Formula & Symmetry & System & Functional & Theoretical energy of the lowest unoccupied state relative to the highest occupied state [eV] \\
\hline
ordered Ge0.3Si0.7 & #8 & V_{Si} (q = 0) defect (site 2 of 7), 30-atom host supercell & GFN1-xTB (tight binding) & 0.000 \\
GaSc5N6 & P-3m1 & - & WC & 0.165 \\
ordered Ge0.875Si0.125 & #160 & V_{Ge} (q = 0) defect (site 2 of 7), 32-atom host supercell & GFN1-xTB (tight binding) & 0.000 \\
copper chromium disulfide & #160 & with +3% equibiaxial strain applied parallel to (0001) & DFT-PBEsol & 0.112 \\